First-principles data

## bare W(110) surface, reaction C8H20NSi* → CH2* + C7H18NSi* at a full inhibitor layer of (tert-butyl)(dimethylamino)dimethylsilane (bound by SiMe2(tBu)(NMe2) → SiC8H20N* + ½ H2; 2.0 per nm²), simulation cell cross-section 1.48 nm²
transition-state theory on optB88-vdW//r2SCAN+rVV10 results
remark: r2SCAN+rVV10 missed its lab check on layers' densities and losses; the products may lie far above their lowest places; with estimated vibrations
log10 of the reverse rate constant in s⁻¹ (250 °C): 8.7

## bare Ru(0001) surface, reaction Ru(acac)3 → Ru(acac)2* + acac* (Ru(acac)3 = tris(acetylacetonato)ruthenium) at a full inhibitor layer of bis(dimethylamino)dimethylsilane (bound by SiMe2(NMe2)2 → SiC6H17N2* + ½ H2; 1.9 per nm²), 1.57 nm² supercell, gas pressure 10 Pa
transition-state theory on rev-vdW-DF2//r2SCAN+rVV10 results
remark: not checked against measurements; a structure isn't fully relaxed; a surface atom is drawn up, over an unknown barrier; from a constrained structure, not a true saddle; with estimated vibrations
log10 of the rate constant of the reaction from the adsorbed state in s⁻¹ (250 °C): -44.9

## bare amorphous HfO2, bis(ethylcyclopentadienyl)ruthenium adsorbed on a full inhibitor layer of (dimethylamino)trimethylsilane (bound by SiMe3(NMe2) → SiC3H9* + C2H6N*; 0.8 per nm²), 1.19 nm² cell
transition-state theory on r2SCAN+rVV10 results
remark: not checked against measurements; one patch of a glass that a learned potential made; with estimated vibrations
Arrhenius activation energy of molecular desorption (250 °C): 1.01 eV
log10 of the prefactor of molecular desorption in s⁻¹ (250 °C): 18.2
log10 of the rate constant of molecular desorption in s⁻¹ (150 °C): 6.1
log10 of the rate constant of molecular desorption in s⁻¹ (250 °C): 8.5
log10 of the rate constant of molecular desorption in s⁻¹ (350 °C): 10.0

## TiN(111) surface with a full O monolayer at bulk-continuation N sites, one in three O present as O-H, bis(ethylbenzene)molybdenum adsorbed, 1.62 nm² supercell, gas pressure 10 Pa
transition-state theory on r2SCAN+rVV10 results
remark: not checked against measurements
log10 of the equilibrium fractional coverage by the intact molecule, ignoring reactions (250 °C): -2.6

## α-cristobalite SiO2(101) with 4.9 NH2 per nm², reaction N-H* + MoOCl4 → N-MoCl4(OH)*, 1.63 nm² cell, gas at 10 Pa
transition-state theory on optB88-vdW//r2SCAN+rVV10 results
remark: r2SCAN+rVV10 missed its lab check on sticking probabilities; other bonds change too; the saddle may be that of another motion; the slab has a lower form; the surface is metastable, as it has a lower form; with estimated vibrations
log10 of the rate constant of the reaction from the adsorbed state in s⁻¹ (250 °C): -1.3

## bare Mo(110) surface, reaction Ru(cymene)(chd) → Ru(cymene)* + chd* (Ru(cymene)(chd) = (1,3-cyclohexadiene)(p-cymene)ruthenium), simulation cell cross-section 1.12 nm²
rev-vdW-DF2//r2SCAN+rVV10 results
remark: not checked against measurements
reaction energy (from the separated reactants to the adsorbed products, with the surface annealed): -4.13 eV

## amorphous Al2O3 with 7.2 OH per nm², reaction O-H* + InCp → O-In* + CpH (InCp = (cyclopentadienyl)indium) at a full inhibitor layer of (dimethylamino)trimethylsilane (bound by SiMe3(NMe2) + H* → SiC3H9* + C2H7N; 2.7 per nm²), 1.11 nm² cell, gas at 10 Pa
transition-state theory on r2SCAN+rVV10 results
remark: not checked against measurements; one patch of a glass that a learned potential made; the slab has a lower form; with estimated vibrations
Arrhenius activation energy of the reaction from the adsorbed state (250 °C): 0.83 eV
log10 of the prefactor of the reaction from the adsorbed state in s⁻¹ (250 °C): 12.5
log10 of the rate constant of the reaction from the adsorbed state in s⁻¹ (250 °C): 4.5
log10 of the reverse rate constant in s⁻¹ (250 °C): 3.5
log10 of the reaction probability per collision (250 °C): -7.0

## bare Cu(111) surface, reaction [C6H5N]H* + SiH2(NEt2)2 → [C6H5N]SiH2(NEt2)* + HNEt2 (SiH2(NEt2)2 = bis(diethylamino)silane) at a full inhibitor layer of aniline (bound by aniline → C6H6N* + ½ H2; 5.4 per nm²), less one molecule per cell,, simulation cell cross-section 1.48 nm²
r2SCAN+rVV10 results
remark: an unconfirmed saddle
Bader charge of the reacting H atom at the transition state: 0.50 e
Bader charge of the reacting Si atom at the transition state: 2.98 e

## model ruthenium native oxide, disordered RuO2 on Ru(0001), OH density 3.8 per nm², reaction [C4H9S]* + Hf(NMe2)4 → NMe2* + [C4H9S]Hf(NMe2)3 (Hf(NMe2)4 = tetrakis(dimethylamido)hafnium) at a full inhibitor layer of butanethiol (bound by BuSH + OH* → C4H9S* + H2O; 3.8 per nm²), less one molecule per cell,, 1.57 nm² supercell, gas pressure 10 Pa
transition-state theory on rev-vdW-DF2//r2SCAN+rVV10 results
remark: not checked against measurements; from a constrained structure, not a true saddle; its electronic state is in doubt; one patch of a glass that a learned potential made; the reference layer relaxed to a lower form; the true top may be higher; with estimated vibrations
log10 of the reaction probability per collision (250 °C): -10.1

## a-WO3 surface (4.1 OH nm⁻²) representing the native oxide of tungsten, reaction C4H10O3P* + H* → BuPO3H2 at a full inhibitor layer of butylphosphonic acid (bound by BuPO3H2 + OH* → PC4H10O3* + H2O; 1.4 per nm²), simulation cell cross-section 1.46 nm²
r2SCAN+rVV10 results
remark: one patch of a glass that a learned potential made; the reference surface relaxed to a lower form
H-O distance at the transition state (a bond that the reaction forms): 1.14 Å
O-H distance at the transition state (a bond that the reaction breaks): 1.27 Å
O-W distance at the transition state (a bond that the reaction breaks): 1.97 Å
lower bound on the transition state's imaginary frequency: 282 cm-1
zero-point correction to the activation barrier: -0.10 eV

## OH/H-terminated Si(100)-(2×1) (one of each per dimer, all OH on the same side of the dimer row), reaction O-[C3H9Si]* + HfCl4 → O-HfCl3* + [C3H9Si]Cl at a full inhibitor layer of (dimethylamino)trimethylsilane (bound by SiMe3(NMe2) + H* → SiC3H9* + C2H7N; 3.4 per nm²), less one molecule per cell,, simulation cell cross-section 1.18 nm²
rev-vdW-DF2//r2SCAN+rVV10 results
remark: not checked against measurements
transition-state energy (relative to the separated reactants): 1.17 eV
activation barrier (from the adsorbed state): 1.98 eV
reaction energy (from the separated reactants to the adsorbed products): -0.80 eV
reaction energy (from the separated reactants to the separated products): -0.55 eV

## hydroxylated hexagonal La2O3(0001), with 10.0 OH per nm², reaction Ru(EtCp)2 → Ru(EtCp)* + EtCp* (Ru(EtCp)2 = bis(ethylcyclopentadienyl)ruthenium), 1.20 nm² cell
r2SCAN+rVV10 results
remark: this method missed its lab check on barriers; crowded by its periodic images; the saddle covers only part of the step; the slab has a lower form; the surface has many forms, and lower ones may exist
activation barrier (from the adsorbed state): 2.82 eV
transition-state energy (relative to the separated reactants): 1.82 eV

## bare Co(0001), reaction Hf(NMe2)4 → C8H23HfN4* + H* (by C-H scission; Hf(NMe2)4 = tetrakis(dimethylamido)hafnium) at a full inhibitor layer of butanal (bound by butanal → C4H7O* + ½ H2; 6.1 per nm²), less one molecule per cell,, 1.47 nm² cell
optB88-vdW//r2SCAN+rVV10 results
remark: not checked against measurements; a product has no bond to the surface, and might desorb; the inhibitors move aside, over an unknown barrier; the reference layer relaxed to a lower form
reaction energy (from the separated reactants to the adsorbed products): 0.09 eV

## bare Pt(111) surface, (ethylcyclopentadienyl)(pyrrolyl)ruthenium adsorbed, 1.07 nm² supercell, gas pressure 10 Pa
transition-state theory on r2SCAN+rVV10 results
remark: a lower, reacted state exists; its electronic state is in doubt
log10 of the equilibrium fractional coverage by the intact molecule, ignoring reactions (250 °C): 0.0